{"compound": "hole carrier in the rutile phase of SnO2", "method": "PBEsol+U", "self-trapping energy E_ST [eV]": 1.00, "hopping barrier [eV]": 0.484, "optical ionization energy [eV]": 2.48}